First-principles data

Formula, System, Method, Remark, Result
gaseous BHI2, name: diiodoborane, r2SCAN-D4//ωB97X-D3(BJ), this method's mean absolute error is over its lab check's limit, vertical ionization energy 9.23 eV
gaseous 1-C4F8, name: octafluoro-1-butene, PBE0-D3(BJ)//ωB97X-D3(BJ), -, vertical ionization energy 10.74 eV; adiabatic ionization energy 10.13 eV
gaseous SI2, name: sulfur diiodide, ωB97M-V//ωB97X-D3(BJ), not checked against measurements, vertical ionization energy 8.77 eV; vertical electron affinity 1.26 eV; adiabatic electron affinity 2.18 eV; anion vertical detachment energy 3.02 eV
gaseous Co(acac)3, name: tris(acetylacetonato)cobalt, B2GP-PLYP-D3(BJ)//ωB97X-D3(BJ), not checked against measurements, vertical ionization energy 8.00 eV; vertical electron affinity 0.65 eV; adiabatic electron affinity 2.49 eV; anion vertical detachment energy 3.78 eV